## 6H-Ba₄Ta₂O₉ [P6₃/m]
DFT (r2SCAN) results
phonon free energy at 50 K: 52 meV atom⁻¹
phonon free energy at 100 K: 48 meV atom⁻¹
phonon free energy at 200 K: 32 meV atom⁻¹
phonon free energy at 298 K: 8 meV atom⁻¹
phonon free energy at 600 K: -106 meV atom⁻¹
phonon free energy at 1000 K: -314 meV atom⁻¹

## tetragonal As1 Eu1 F1 Zn1 [P4/nmm]
DFT (r2SCAN) results
phonon free energy at 50 K: 28 meV atom⁻¹
phonon free energy at 100 K: 24 meV atom⁻¹
phonon free energy at 200 K: 2 meV atom⁻¹
phonon free energy at 298 K: -30 meV atom⁻¹
phonon free energy at 600 K: -172 meV atom⁻¹
phonon free energy at 1000 K: -420 meV atom⁻¹

## orthorhombic Cd3 S2 Te1 [Fdd2]
r2SCAN+rVV10 results
phonon free energy at 50 K: 26 meV atom⁻¹
phonon free energy at 100 K: 19 meV atom⁻¹
phonon free energy at 200 K: -6 meV atom⁻¹
phonon free energy at 298 K: -43 meV atom⁻¹
phonon free energy at 600 K: -198 meV atom⁻¹
phonon free energy at 1000 K: -463 meV atom⁻¹

## hexagonal Li₃P
DFT (r2SCAN) results
phonon free energy at 50 K: 57 meV atom⁻¹
phonon free energy at 100 K: 55 meV atom⁻¹
phonon free energy at 200 K: 47 meV atom⁻¹
phonon free energy at 298 K: 30 meV atom⁻¹
phonon free energy at 600 K: -59 meV atom⁻¹
phonon free energy at 1000 K: -235 meV atom⁻¹